formula, space group, case, method, result
Cu, "Fm-3m, no. 225", "foreign Mn atom on the (100) crystal face, unreconstructed vicinal (9 -1 1) surface, steps along [011], terrace width 11.4 Å, one Mn per 7.6 Å of step length, Mn substituting for a step-edge Cu atom", PBEsol, height above the unrelaxed step edge 0.05 Å; offset from the unrelaxed step edge towards the lower terrace -0.02 Å; shortest Mn-Cu distance 2.55 Å
Ru, P63/mmc, "adsorbed atomic H on the (0001) surface, unreconstructed, with the B step (close-packed, with a triangular microfacet), on the vicinal (01-19) surface with terraces 10.5 Å wide on average, between A and B steps in turn, one H per 8.1 Å of step, with H at the step, in an hcp hollow, bonded to 1 Ru of the step's edge and 2 Ru of the terrace", PBEsol, height above the unrelaxed step edge 1.07 Å; offset from the unrelaxed step edge towards the lower terrace -1.58 Å; shortest H-Ru distance 1.89 Å
Mo, "Im-3m, no. 229", "foreign Si atom on the (110) crystal face, stepped (5 4 -1) surface without reconstruction, 11.5 Å terraces, steps parallel to [1-11], one first-layer Mo at the bottom of the step replaced by Si every 8.1 Å along the step", PBEsol, height above the unrelaxed step edge -2.14 Å; offset from the unrelaxed step edge towards the lower terrace 1.40 Å; shortest Si-Mo distance 2.65 Å